DFT results

Within HSE06, orthorhombic Ge1 S4 Sr3 (Pmn21) is found to have a calculated VBM–CBM gap of 2.77 eV.
Within r²SCAN, dilute-limit As incorporation in WC-type NbN (P-6m2) is found to have a N-site substitutional solution enthalpy of As of 2.78 eV, a solution energy of As on the N site at saturation of 3.87 eV and a volume change per As atom substituting for N of 13.8 Å³.
Within r2SCAN+rVV10, triclinic Ga3 N3 O1 Zn1 (P1) is found to have a bulk modulus B of 184 GPa.
Within r²SCAN, tetragonal niobium tungsten silicide Nb4WSi3 (I4/mcm) is found to have a magnetic moment per atom of 0.00 Bohr magnetons per atom.
tetragonal Ga2 S2 Te1 (I41md) (gap: G0W0) was studied in the Bethe-Salpeter equation (on r2SCAN's bands), where its Bethe-Salpeter binding energy Eb of the first singlet exciton equals 0.298 eV, its energy of the first bright exciton relative to the lowest singlet exciton equals 202 meV, its splitting between the lowest singlet and the first non-dark singlet equals 102 meV, its total oscillator strength per unit volume of the lowest-energy bright exciton equals 0.88 per nm³ and its oscillator strength f of the lowest-energy bright exciton, maximized over light polarization equals 1.3 per nm³.
trigonal calcium magnesium sulfide CaMgS2 (P3m1) was studied in an estimate of Ce³⁺'s light (r2SCAN+U ΔSCF and a learned potential's force constants), where its estimated Stokes shift for trivalent cerium equals 0.18 eV and its estimated bandwidth of each component of the Ce³⁺ emission doublet at 300 K equals 169 meV.
AgIn5Se8 (P-42m) was studied in r2SCAN+rVV10, where its density equals 5.50 g/cc, its energy above the convex hull of competing phases equals 5 meV atom⁻¹ and its cohesion energy equals 3.33 eV atom⁻¹.
Within r²SCAN, hexagonal cobalt nickel germanide CoNiGe (P63/mmc) is found to have a magnetic moment per atom of 0.00 Bohr magnetons per atom.